{"formula": "orthorhombic BiSc3Te2 (bismuth scandium telluride)", "sg": "Immm", "xc": "HSE06 with spin-orbit coupling", "log₁₀ of the HSE06 free-electron density n (cm⁻³) at 300 K": 21.62}